aqueous [VCl2(H2O)4], octahedral, quartet
functional: B3LYP-D4/C-PCM with 12 explicit outer waters
average V–Cl bond length: 2.551 Å
mean V–O(aqua) distance: 2.170 Å
H-bond count with outer waters (solute as donor): 7
number of hydrogen bonds donated to the solute by outer-shell water molecules: 7

[VCl2(OH)(H2O)3]+ in water, octahedrally coordinated, doublet spin state
functional: B3LYP-D4/C-PCM with 12 explicit outer waters
average V–Cl bond length: 2.363 Å
mean bond length ⟨V–OH⟩: 1.663 Å
mean V–O(aqua) distance: 2.062 Å
H-bond count with outer waters (solute as donor): 6
number of hydrogen bonds donated to the solute by outer-shell water molecules: 3